Crystal & Space group & System & Method & Remark & V-Al bond length (most elongated bond of this type) under a tensile strain of 0% [Å] & V-Al bond length (most elongated bond of this type) under a tensile strain of 1% [Å] & V-Al bond length (most elongated bond of this type) under a tensile strain of 2.5% [Å] & V-Al bond length (most elongated bond of this type) under a tensile strain of 5% [Å] & V-Al bond length (most elongated bond of this type) under a tensile strain of 7.5% [Å] & V-Al bond length (most elongated bond of this type) under a tensile strain of 10% [Å] \\
\hline
VAl3 & No. 139 & D0₂₂, [001] uniaxial-stress tension (transverse and shear stresses zero) & r2SCAN & run without spin, though a magnetic state lies lower at the highest stress & 2.782 & 2.795 & 2.816 & 2.852 & 2.889 & 2.926 \\